Simulation summary

r2SCAN+rVV10 predicts that orthorhombic O5Pb3Zr (No. 29) has a volume of 17.6 Å^3/atom.

r2SCAN gives triclinic GaNbO6Ru (No. 2) a volume of 10.8 Å^3/atom.

PBEsol gives trigonal C3Hf4S2V (No. 164) a volume of 13.4 Å^3/atom.

r2SCAN predicts that rhombohedral CoMn3Ti2 (No. 166) has a volume of 14.1 Å^3/atom.

r2SCANh gives Au2NbSbO6 (C2/m) a volume of 14.7 Å^3/atom.

r2SCAN gives orthorhombic BaMnN3Ta (No. 70) a volume of 14.7 Å^3/atom.

r2SCAN gives cubic Al4FePd3 (No. 229) a volume of 13.8 Å^3/atom.

r2SCAN predicts that triclinic BaFeTe3 (No. 2) has a volume of 36.1 Å^3/atom.

r2SCAN+rVV10 gives monoclinic Cu2PdSb2 (No. 14) a volume of 17.6 Å^3/atom.

r2SCAN predicts that monoclinic As4Ba3Mo2 (No. 8) has a volume of 28.3 Å^3/atom.

r2SCAN+rVV10 predicts that rhombohedral Co2La2S5 (No. 166) has a volume of 24.7 Å^3/atom.

r2SCAN+U gives monoclinic AsO6V2 (No. 7) a volume of 9.7 Å^3/atom.

r2SCAN gives orthorhombic AlGa2Ho4Si2 (No. 38) a volume of 21.3 Å^3/atom.

r2SCAN predicts that tetragonal Nd3Pr (No. 139) has a volume of 35.8 Å^3/atom.

r2SCAN+U predicts that SrMnGeO5 (P43) has a volume of 12.7 Å^3/atom.

r2SCAN+rVV10 predicts that Sr2RuIO6 (P-1) has a volume of 15.4 Å^3/atom.

r2SCAN gives BaZrSnO5 (P4/nmm) a volume of 25.9 Å^3/atom.

r2SCAN+rVV10 predicts that monoclinic MoO5Zr (No. 14) has a volume of 12.8 Å^3/atom.

r2SCAN+rVV10 gives hexagonal CoMn3Sb5 (No. 194) a volume of 21.1 Å^3/atom.

r2SCAN+rVV10 predicts that trigonal AuMnNbS4 (No. 156) has a volume of 18.5 Å^3/atom.

r2SCAN gives monoclinic InMgN3Zr (No. 12) a volume of 11.9 Å^3/atom.

r2SCAN+rVV10 gives Bi2CuAlS5 (Cmc21) a volume of 22.3 Å^3/atom.

r2SCAN+rVV10 predicts that tetragonal Bi3O4 (No. 139) has a volume of 17.4 Å^3/atom.

r2SCAN predicts that tetragonal FeIrV2 (No. 131) has a volume of 13.2 Å^3/atom.